Computed values

Mo₂SSe₂Te in P3m1 (P3m1 chemical order, 27% hetero-pairs) was studied in LDA (remark: doubtful: it includes the strain energy of another functional's geometry), where its relative energy vs. the P3m1 ordering with 8% heteroatomic pairs equals 3.063 meV per atom.